DFT results

Compound & Theory & Remark & Result \\
\hline
P6$_3$/mmc WS$_2$(0001)/F$\bar{4}$3m InP(111)B interface & r2SCAN+rVV10 & - & work of separation (WoS) 0.334 J m⁻²; minimum distance across the interface d$_{min}$ 3.02 Å; interface dipole (ID) -0.329 eV \\
P$\bar{3}$m1 Sb$_2$Te(0001)/Fm$\bar{3}$m TiC(100) interface & r2SCAN+rVV10 & - & work of separation (WoS) 0.573 J m⁻²; minimum distance across the interface d$_{min}$ 2.31 Å; work function difference (film minus the substrate) -0.396 eV \\
P-6m2 MoP(10-11) on C2/m Ga2O3(100) & r2SCAN+rVV10 with HSE06 band edges & this method failed a lab check: a barrier's change between two metals on one substrate & Schottky barrier to the conduction band 0.370 eV; Schottky barrier to the valence band 3.80 eV \\
Im$\bar{3}$m Na(110)/F$\bar{4}$3m YPtSb(110) interface, coincidence cell 2 & r2SCAN+rVV10 & - & minimum distance across the interface d$_{min}$ 2.90 Å; interface dipole (ID) -0.704 eV \\
Gd on InGaAs2(001) & r2SCAN with HSE06 band edges & this method failed a lab check: a barrier's change between two contacts on one III–V crystal; this method failed a lab check: a barrier's change between two nitrides or other such compounds on Si or Ge; 4f levels left out & Schottky barrier to the conduction band -0.248 eV; Schottky barrier to the valence band 0.767 eV \\
CdSe(10$\bar{1}$0) covered by NiAl & r2SCAN with HSE06 band edges & this method failed a lab check: a barrier's change between two contacts on one III–V crystal; this method failed a lab check: a barrier's change between two nitrides or other such compounds on Si or Ge & Schottky barrier to the conduction band -0.121 eV; Schottky barrier to the valence band 1.54 eV \\
Pbcn Mo2C(111) on Fm-3m RbBr(100) & r2SCAN+rVV10 & - & minimum distance across the interface d$_{min}$ 2.82 Å; interface dipole (ID) 1.95 eV \\
I$\bar{4}$2d CuAlSe$_2$(101)/F$\bar{4}$3m InP(110) & r2SCAN+rVV10 with HSE06 band edges & - & valence band offset ΔE$_v$ (positive if lower in the substrate) -0.0615 eV; conduction band offset ΔE$_c$ (positive if lower in the substrate) 0.866 eV \\